DFT results

Formula & Symmetry & System & Theory & Result \\
\hline
Li6BeO4 & P63mc & temperature: 300, bands: hse06, carriers: holes, doping: 19 & AMSET (r2SCAN's bands fitted to HSE06's, with spin-orbit coupling) & thermoelectric power from AMSET for 10¹⁹ holes/cm³ at 300 K 545 uV/K; peak thermoelectric power factor (PF) for holes calculated with AMSET at 300 K 31.4 μW/(cm K²); peak p-type ZT at 300 K with an assumed lattice thermal conductivity 0.63 \\
ZnBe4S5 & No. 4 & - & AMSET (r2SCAN's bands fitted to HSE06's, with spin-orbit coupling) & thermoelectric power from AMSET for 10¹⁹ holes/cm³ at 300 K 317 uV/K; hole POP scattering rate at 300 K (undoped crystal) 27.4 per ps; fraction of hole scattering due to polar phonons in the pure crystal at 300 K 84 % \\
Zn2GeS4 & No. 82 & temperature: 300, carriers: holes, doping: 19 & AMSET in r2SCAN with spin-orbit coupling & thermoelectric power from AMSET for 10¹⁹ holes/cm³ at 300 K 387 uV/K \\
LaH3 & No. 185 & temperature: 300, bands: hse06, carriers: holes, doping: 19 & AMSET without the carriers' screening of phonons (r2SCAN's bands fitted to HSE06's, with spin-orbit coupling) & thermoelectric power from AMSET for 10¹⁹ holes/cm³ at 300 K 175 uV/K \\
cubic antiperovskite Sr3BiN & - & - & AMSET without the carriers' screening of phonons (r2SCAN's bands fitted to HSE06's, with spin-orbit coupling) & thermoelectric power from AMSET for 10¹⁹ holes/cm³ at 300 K 130 uV/K; AMSET-predicted p-type electrical conductivity at a carrier density of 10¹⁹ cm⁻³ and T = 300 K 223 S/cm; hole POP scattering rate at 300 K (undoped crystal) 45.7 per ps; fraction of hole scattering due to polar phonons in the pure crystal at 300 K 99 % \\
AcAl2H & No. 156 & temperature: 300, bands: hse06, carriers: holes, doping: 19 & AMSET without the carriers' screening of phonons (r2SCAN's bands fitted to HSE06's, with spin-orbit coupling) & thermoelectric power from AMSET for 10¹⁹ holes/cm³ at 300 K 269 uV/K \\
SrPb3Ti4O12 & No. 107 & temperature: 300, bands: hse06, carriers: holes, doping: 19 & AMSET (r2SCAN's bands fitted to HSE06's, with spin-orbit coupling) & thermoelectric power from AMSET for 10¹⁹ holes/cm³ at 300 K 190 uV/K; peak thermoelectric power factor (PF) for holes calculated with AMSET at 300 K 4.0 μW/(cm K²); peak p-type ZT at 300 K with an assumed lattice thermal conductivity 0.10 \\
alpha-TeO2 & No. 92 & temperature: 300, bands: hse06, carriers: holes, doping: 19 & AMSET (r2SCAN's bands fitted to HSE06's, with spin-orbit coupling) & thermoelectric power from AMSET for 10¹⁹ holes/cm³ at 300 K 465 uV/K \\
LiRhSeS & No. 156 & temperature: 300, bands: hse06, carriers: holes, doping: 19 & AMSET without the carriers' screening of phonons (r2SCAN's bands fitted to HSE06's, with spin-orbit coupling) & thermoelectric power from AMSET for 10¹⁹ holes/cm³ at 300 K 503 uV/K \\